First-principles data

Within rev-vdW-DF2, Al(C2H5)2(CH3O)/D0_23-ZrAl3(110) (Al-terminated) (remark: some starts fell apart, so it may be short-lived) is found to have a d_min(Al_ads-Al_surf) of 2.79 Å, a shortest Al–Zr bond length between adsorbate and surface of 2.87 Å, a shortest C–Al bond length between adsorbate and surface of 2.11 Å, a shortest O–Al bond length between adsorbate and surface of 1.90 Å, a largest Al-C bond length inside the adsorbate of 2.51 Å and a r_max(C–C), adsorbate-internal bonds of 1.54 Å.